Computed values

DFT (PBE) predicts that Rh7Ga3 (C2/m) has an atomic volume of 14 A^3/atom.
PBEsol+DMFT at 600 K, paramagnetic predicts that tetragonal cobalt metaborate (I-4) (kelvin: 600) has an E<sub>g</sub> (DMFT, paramagnetic) of 5.9 eV, a maximum persistent local moment μ<sub>loc</sub> (one Cartesian component, paramagnetic DMFT) of 2.9 μ_B and a largest equal-time local moment along one axis in DMFT of 2.90 μ_B.
DFT (r2SCAN) gives hexagonal Ba<sub>2</sub>GaGeZn<sub>2</sub> (P-6m2) a density ρ of 5.37 g/cm³, an energy above the lowest-energy combination of other phases of 34 meV atom⁻¹ and a D(E<sub>F</sub>) of 0.41 per eV per atom.
DFT (r2SCAN) predicts that tetragonal LiNi<sub>2</sub>Si<sub>2</sub> (P4/nmm) has a density ρ of 4.53 g/cm³, an energy above the lowest-energy combination of other phases of 92 meV atom⁻¹, a cohesive energy of 4.41 eV atom⁻¹ and a D(E<sub>F</sub>) of 0.47 per eV per atom.